DFT results

compound, symmetry, system, observed, functional, result
RhCo2(10-10) surface, P-3m1, 6.8 Å film, -, PBE, nearest-neighbor distance averaged over all atoms 2.430 Å; separation of the film's two opposite outermost atomic planes 5.504 Å; shortest interatomic distance 2.334 Å
ZrPtS2Se2, Pm, -, -, PET-OMAD-S+D3(BJ) (machine-learned potential), Hill shear modulus 28.18 GPa; polycrystalline Young's modulus (Hill) 71.76 GPa; Voigt-Reuss-Hill Poisson ratio ν_VRH 0.273
ordered Sn0.1875Si0.125Ge0.6875, Pm, -, -, PBEsol, V/N 25 Å^3/atom
β-PbO, Pbcm, "sheet, 1 layer", "bulk PbO (massicot (β), Pbcm): band gap = 2.8 eV (approximate value)", HSE06+D3(BJ), calculated bandgap energy 3.7 eV